DFT results

La2AuP2O in C2/m, no. 12 / r²SCAN + SOC (remark: The undoped crystal's own electrons and holes change the coefficient by 10 μV/K or more up to 10¹⁹ per cm³ at 300 K, up to 10²⁰ at 600 K and up to 10²⁰ at 900 K, and the second set's often at heavier doping and lower temperature too. Those values, of which some even have their sign reversed, hang on the gap, and on giving electrons and holes the same relaxation time. r2SCAN usually makes a gap too narrow. HSE06 gives these bands a gap of 0.18 eV) / intrinsic Seebeck coefficient along the direction of highest electrical conductivity at 300 K -145 μV K⁻¹ / intrinsic Seebeck coefficient along the direction of highest electrical conductivity at 600 K 90 μV K⁻¹ / intrinsic Seebeck coefficient along the direction of highest electrical conductivity at 900 K 86 μV K⁻¹ / undoped Seebeck coefficient along the second-best conducting direction at 300 K 102 μV K⁻¹ / undoped Seebeck coefficient along the second-best conducting direction at 600 K -114 μV K⁻¹ / undoped Seebeck coefficient along the second-best conducting direction at 900 K -92 μV K⁻¹
CdCl2-type cobalt(II) chloride, T/K = 300 / r²SCAN+U+rVV10 / frequency at which the normalised accumulated lattice thermal conductivity reaches 50% 63 cm-1 / frequency at which the normalised accumulated lattice thermal conductivity reaches 90% 139 cm-1
distrontium rhodate in I4_1/acd, no. 142, T/K = 300 / r2SCAN / frequency at which the normalised accumulated lattice thermal conductivity reaches 50% 51 cm-1 / frequency at which the normalised accumulated lattice thermal conductivity reaches 90% 200 cm-1
Bi3O4F in P2/c, no. 13 / r2SCAN (remark: without LO-TO splitting) / top zone-centre optical mode 642 cm-1